We ran B3LYP-D4/C-PCM on neutral Y–O bond hydrolysis in YCl₂(H₂O)–OY(OH)₂(H₂O) (Y₂O₃ cluster model) in water (model with 3 extra explicit waters, bond hydrolysis in pure water) (remark: this method missed its lab check; the metal has fewer neighbors than in many solids, so may react far more easily than its film; the metal may hold too few waters; ωB97M-V's barriers on metals are below measured ones; forms with a further bridge, which can be much lower, were left out) and found that its Gibbs free energy increase at 25 °C between the two points that define the ωB97M-V barrier is 51.1 kJ mol⁻¹.

We ran B3LYP-D4/C-PCM on the reaction of H₃O⁺(aq) with the SiO₂ model cluster Si(OSiH₃)(OH)₂-OH that hydrolyzes the Si–O bond (3 added explicit waters, c(etchant) = 1 mol/L, along the associative path) (remark: this method missed its lab check; probably too high, as the hydronium must stay beside the bond) and found that its Gibbs free energy increase at 25 °C between the two points that define the ωB97M-V barrier is 79.0 kJ mol⁻¹.

We ran B3LYP-D4/C-PCM on Si–Ge bond cleavage in Si(OH)₃-Ge(SiH₃)₃ (a cluster model of SiGe) by HF₂⁻ in aqueous solution (3 added explicit waters, c(etchant) = 1 mol/L, along the associative path) (remark: this method missed its lab check; ωB97M-V's barriers for Ge and SiGe are far above those from measured etch rates) and found that its Gibbs free energy increase at 25 °C between the two points that define the ωB97M-V barrier is 55.0 kJ mol⁻¹.

When the reaction of aqueous F⁻ and NH₄⁺ with Si(SiH₃)F₂-H that breaks its Si-H bond (a cluster representing silicon) (with 3 extra water molecules treated explicitly, 1 mol L⁻¹ preassembled etchant, via an associative pathway) is calculated with B3LYP-D4/C-PCM (remark: this method missed its lab check), the Gibbs free energy increase at 25 °C between the two points that define the ωB97M-V barrier is 96.3 kJ mol⁻¹.

When Cd–S bond cleavage in Cd(OH)(H₂O)₂-SH (a cluster model of CdS) by OH⁻ in aqueous solution (3 additional explicit water molecules, 1 M etchant, hydrolysis) is calculated with B3LYP-D4/C-PCM (remark: this method missed its lab check; the metal has fewer neighbors than in many solids, so may react far more easily than its film; the metal may hold too few waters; ωB97M-V's barriers on metals are below measured ones), the Gibbs free energy increase at 25 °C between the two points that define the ωB97M-V barrier is 64.9 kJ mol⁻¹.

We ran B3LYP-D4/C-PCM on the aqueous cleavage of the Si-P bond of SiH2(OH)-PH2 (a cluster model of phosphorus-doped silicon) by water (helped by NH3) (3 further explicit waters, etchant at 1 mol/L, associative path) (remark: this method missed its lab check) and found that its Gibbs free energy increase at 25 °C between the two points that define the ωB97M-V barrier is 54.8 kJ mol⁻¹.

When neutral Si–O bond hydrolysis in SiF₃–OSi(OH)₃ (SiO₂ cluster model) in water (1 additional explicit water molecule(s), neat water, associative pathway) is calculated with B3LYP-D4/C-PCM (remark: this method missed its lab check; the vibrations don't confirm a saddle), the Gibbs free energy increase at 25 °C between the two points that define the ωB97M-V barrier is 47.9 kJ mol⁻¹.

When the oxidative attack of H₂SO₅ on the Si–Si bond of Si(SiH₃)₃–SiH₃ (a cluster representing silicon) in water (3 extra explicit H2O, preassociated etchant at 1 mol/L, concerted oxidation) is calculated with B3LYP-D4/C-PCM (remark: this method missed its lab check), the Gibbs free energy increase at 25 °C between the two points that define the ωB97M-V barrier is 121.7 kJ mol⁻¹.

When F⁻-induced Si–Ge bond scission in the SiGe model cluster SiH₂(GeH₃)-GeH₃ in water (1 explicit waters beyond the reactants, c(etchant) = 1 mol/L, associative) is calculated with B3LYP-D4/C-PCM (remark: this method missed its lab check; with so few waters the barrier may be far off; ωB97M-V's barriers for Ge and SiGe are far above those from measured etch rates), the Gibbs free energy increase at 25 °C between the two points that define the ωB97M-V barrier is 63.0 kJ mol⁻¹.

We ran B3LYP-D4/C-PCM on HBr attack on a Cd(OH)(H₂O)₂-TeH cluster representing CdTe with Cd–Te bond rupture in aqueous medium (route starting with metal binding of the new group, in 1 M pre-associated etchant with 3 extra explicit solvent waters) (remark: this method missed its lab check; the metal has fewer neighbors than in many solids, so may react far more easily than its film; the metal may hold too few waters; ωB97M-V's barriers on metals are below measured ones) and found that its Gibbs free energy increase at 25 °C between the two points that define the ωB97M-V barrier is 63.1 kJ mol⁻¹.

We ran B3LYP-D4/C-PCM on the Si–N bond-breaking reaction of Si(NHSiH₃)₂(NH₂)-NH₂ (a cluster representing silicon nitride) with F⁻ and NH₄⁺ in water (with 3 extra water molecules treated explicitly, 1 mol L⁻¹ preassembled etchant, via an associative pathway) (remark: this method missed its lab check; ωB97M-V's Si-N barriers are far below those from measured etch rates) and found that its Gibbs free energy increase at 25 °C between the two points that define the ωB97M-V barrier is 55.6 kJ mol⁻¹.

When Si–Si oxidation by HO₂⁻(aq) in silicon modeled as the SiF₃-SiH(SiH₃)₂ cluster (stepwise oxidative pathway, 1 M etchant, 3 added explicit waters) is calculated with B3LYP-D4/C-PCM (remark: this method missed its lab check; another path, with a much lower barrier, may be taken instead), the Gibbs free energy increase at 25 °C between the two points that define the ωB97M-V barrier is 25.7 kJ mol⁻¹.

When hydrolytic cleavage of the silicon–nitrogen bond of the SiCN model compound Si(OH)₃-NHSi(CH₃)₃ facilitated by aqueous H₃PO₄ (3 added explicit waters, c(etchant) = 1 mol/L, along the associative path) is calculated with B3LYP-D4/C-PCM (remark: this method missed its lab check; ωB97M-V's Si-N barriers are far below those from measured etch rates), the Gibbs free energy increase at 25 °C between the two points that define the ωB97M-V barrier is 48.4 kJ mol⁻¹.

When Si–O bond cleavage in Si(OH)F₂-OSi(OH)₃ (a cluster model of SiO₂) by H₂F₃⁻ in aqueous solution (3 added explicit waters, c(etchant) = 1 mol/L, along the associative path) is calculated with B3LYP-D4/C-PCM (remark: this method missed its lab check), the Gibbs free energy increase at 25 °C between the two points that define the ωB97M-V barrier is 30.9 kJ mol⁻¹.

We ran B3LYP-D4/C-PCM on the Sn-N bond-breaking reaction in wet etching of an oxidized tin nitride surface (modeled as the cluster Sn(OH)₃-NHSn(OH)₃) by aqueous HF₂⁻ (explicit solvation by 3 further H2O, 1 mol dm⁻³ etchant, mechanism in which the metal first coordinates the new ligand) (remark: this method missed its lab check; the metal has fewer neighbors than in many solids, so may react far more easily than its film; the metal may hold too few waters; ωB97M-V's barriers on metals are below measured ones; forms with a further bridge, which can be much lower, were left out) and found that its Gibbs free energy increase at 25 °C between the two points that define the ωB97M-V barrier is 77.1 kJ mol⁻¹.

When the reaction of HF(aq) with the low-k SiOCH model cluster Si(OH)₃-CH₃ that cleaves the Si–C bond (1 explicit waters beyond the reactants, c(etchant) = 1 mol/L, associative) is calculated with B3LYP-D4/C-PCM (remark: this method missed its lab check), the Gibbs free energy increase at 25 °C between the two points that define the ωB97M-V barrier is 184.5 kJ mol⁻¹.